{"formula": "Cd2HgZnTe4", "sg": "R3m, #160", "xc": "r²SCAN", "harmonic average of the effective mass of holes over crystal directions [mₑ]": 0.145}
{"formula": "Nb4CN", "sg": "I-4m2, #119", "xc": "HISS", "electronic density of states near the Fermi level (within about 0.2 eV) [states/eV per atom]": 0.606}
{"formula": "NaGaIn2Cl6", "sg": "R-3, #148", "xc": "PBEsol", "remark": "without LO-TO splitting", "ω_max(Γ) [cm-1]": 286}
{"formula": "CsSiS3", "sg": "P-1, #2", "xc": "HISS+SOC", "harmonic average of the effective mass of holes over crystal directions [mₑ]": 1.465, "VRH shear modulus G [GPa]": 13.25, "VRH Young's modulus [GPa]": 34.00, "polycrystalline Poisson's ratio ν (Hill average)": 0.283, "isotropic aggregate VP [km/s]": 3.789, "speed of sound (shear waves, polycrystal) [km/s]": 2.086}
{"formula": "SrSeO4", "sg": "I4_1/a, #88", "case": "-2.25% biaxial strain in the (001) plane, other dimensions held", "xc": "PET-MAD-S 1.6 (machine-learned potential)", "strain energy per atom [meV per atom]": 9.366, "avg. in-plane stress (+ = tension) [GPa]": -5.136}
{"formula": "BaSrCu2S2F2", "sg": "P4mm, #99", "case": "+2.4% shear strain between [110] and [001]", "xc": "r2SCAN+D4", "remark": "without LO-TO splitting", "ω_max(Γ) [cm-1]": 315}
{"formula": "PbN3Cl", "sg": "P2_1/m, #11", "case": "+1.6% uniaxial strain along [001]", "xc": "r²SCAN", "distance from chlorine to the furthest atom in its first coordination sphere [angstrom]": 3.547, "⟨ε⊥⟩ [%]": -0.485}
{"formula": "Zn3Ir", "sg": "I4/mmm", "xc": "PBEsol", "electronic density of states near the Fermi level (within about 0.2 eV) [states/eV per atom]": 0.316, "⟨vF⟩ [10⁵ m/s]": 6.622, "Drude plasma energy ħω_p averaged over directions [eV]": 5.343, "ab-plane unscreened plasma frequency [eV]": 5.332, "c-axis unscreened plasma energy [eV]": 5.364, "direction-averaged ρλ [10⁻¹⁶ Ω m²]": 12.03}